DFT results

formula	space group	case	functional	result
Li₆SbBi	R3̄m	Zn substitutional on Li (next to 1 Bi, 10 Li and 3 Sb), biaxial ε∥ = -0.5% in (0001) ({111} in cubic indices), 1/24 substitution	PBEsol	lattice constant a 4.621 Å; lattice constant c 22.86 Å; mean distance from the doped site to its 14 nearest neighbours 3.013 Å; change in volume per atom 0.466 %
ZnV₂O₆	C2	neutral Zn on the vanadium site, 36-atom supercell	PBE	largest spin moment on one atom 0.735 μB
Ga₂SeS	P3m1	freestanding sheet, thickness of 2 layers	LDA	electron affinity 3.99 eV
Sn₃S₄Se₂	P3̄m1	-	r²SCAN+rVV10	theoretical widest gap near the Fermi level 0.780 eV; theoretical gap between filled and empty levels 0.780 eV